DFT results

Within r2SCAN+rVV10, a-Si₀.₆₅Al₀.₃₅O₀.₆₆₁N₀.₇₇₆ (remark: a learned potential made the glass) is found to have a density of 2.951 g/cm³, a Young's modulus of 187 GPa, a mean coordination of the cations of 4.11, a mean bond length of 1.756 Å and a formation energy of -1.96 eV/atom.
Within DFT-r2SCAN, amorphous In71Zn29 oxide (remark: a learned potential made the glass) is found to have a static dielectric constant of 15.6.